[PBE] LiNbO2 (P63/mmc), -1.2% uniaxial strain along [0001]: reciprocal of the direction-averaged inverse hole effective mass = 0.659 m_e, strain energy Es = 1.221 meV per atom, tension-positive uniaxial stress = -2.920 GPa
[PBE] Mn2BiBr (P3m1): reciprocal of the direction-averaged inverse hole effective mass = 0.429 m_e, highest spin moment of any atom = 3.941 μB
[TPSS] Bi1 Li2 Nb1 O6 (R-3, No. 148): reciprocal of the direction-averaged inverse hole effective mass = 1.958 m_e
[PBEsol] Ba1 O6 Sr1 Ti2 (P4mm, No. 99), -0.8% uniaxial strain along [110] (remark: doubtful): reciprocal of the direction-averaged inverse hole effective mass = 1.167 m_e
[r2SCAN] ordered Ge1.5Si1.5N4 (Pm, No. 6): reciprocal of the direction-averaged inverse hole effective mass = 1.291 m_e
[r2SCAN] Ga1 In1 Te4 Zn1 (C2, No. 5): reciprocal of the direction-averaged inverse hole effective mass = 0.255 m_e
[GFN1-xTB (tight binding)] ordered W0.5Mo0.5S2 (Pmma, No. 51), at 3 GPa: reciprocal of the direction-averaged inverse hole effective mass = 0.731 m_e
[PBEsol] In3 O6 Sc1 (R3, No. 146), -0.8% biaxial strain in the (0001) plane (remark: doubtful): reciprocal of the direction-averaged inverse hole effective mass = 2.034 m_e
[rev-vdW-DF2] MoSeTe (P63mc): reciprocal of the direction-averaged inverse hole effective mass = 1.168 m_e
[PBE+D3(BJ)] Cl1 Rb1 (Fm-3m, No. 225), on the lattice of KCl (remark: doubtful): reciprocal of the direction-averaged inverse hole effective mass = 1.382 m_e
[PBE+rVV10L] LaOBiS2 (P4/nmm) (remark: doubtful): reciprocal of the direction-averaged inverse hole effective mass = 1.572 m_e
[vdW-DF] F7 K2 Mn2 Rb1 (I4/mmm, No. 139), +1.5% biaxial strain in the (001) plane, other dimensions held (remark: not the ground state; doubtful): reciprocal of the direction-averaged inverse hole effective mass = 1.363 m_e
[GLLB-SC] GeP, sheet: reciprocal of the direction-averaged inverse hole effective mass = 0.558 m_e
[PBE+D3(BJ)] 14H-SiC, +1.6% biaxial strain in the (0001) plane: reciprocal of the direction-averaged inverse hole effective mass = 0.507 m_e [experiment: unstrained SiC (6H, P63mc): hole mass = 1 m_e]
[r2SCAN] Ba3 O9 Ti2 Zr1 (P4/mmm, No. 123), +3% shear strain between [100] and [001] (remark: doubtful): reciprocal of the direction-averaged inverse hole effective mass = 1.334 m_e
[r2SCAN] O8 Si1 Sn1 Zn4 (F-43m, No. 216), +1.2% shear strain between [110] and [001] (remark: doubtful): reciprocal of the direction-averaged inverse hole effective mass = 2.371 m_e
[PBE] K2 Nb1 O6 Ta1 (R3m, No. 160), at 6 GPa (remark: doubtful): reciprocal of the direction-averaged inverse hole effective mass = 1.403 m_e
[PBE] ordered MgS0.5Se0.5 (P4/mmm, No. 123), -0.75% uniaxial strain along [110]: reciprocal of the direction-averaged inverse hole effective mass = 0.406 m_e, strain energy Es = 0.445 meV per atom, tension-positive uniaxial stress = -0.945 GPa
[PBE+D3(BJ)] Pb2CaI6 (P3m1), +1.5% biaxial strain in the (0001) plane: reciprocal of the direction-averaged inverse hole effective mass = 0.853 m_e, strain energy Es = 1.523 meV per atom, average in-plane stress (σxx + σyy)/2 (tensile > 0) = 0.401 GPa
[PBEsol] Al2 As3 Ga1 (P3m1, No. 156), +1.6% uniaxial strain along [1-100]: reciprocal of the direction-averaged inverse hole effective mass = 0.170 m_e, strain energy Es = 1.902 meV per atom, tension-positive uniaxial stress = 1.712 GPa
[PBE] In1 N5 Sc2 Y2 (R3m, No. 160), -3% biaxial strain in the (11-20) plane: reciprocal of the direction-averaged inverse hole effective mass = 0.610 m_e, strain energy Es = 29.30 meV per atom, average in-plane stress (σxx + σyy)/2 (tensile > 0) = -12.30 GPa
[PBEsol] ordered Sn0.5Ge0.5O2 (Cmmm, No. 65), +1.5% biaxial strain in the (010) plane (remark: doubtful: the gap is so narrow that the bands may be inverted): reciprocal of the direction-averaged inverse hole effective mass = 1.403 m_e
[r2SCAN] ordered AlP0.5Sb0.5 (P3m1, No. 156): reciprocal of the direction-averaged inverse hole effective mass = 0.281 m_e
[PBEsol] InAlO3 (R3c), +1.5% uniaxial strain along [1-100], other dimensions held (remark: doubtful): reciprocal of the direction-averaged inverse hole effective mass = 2.971 m_e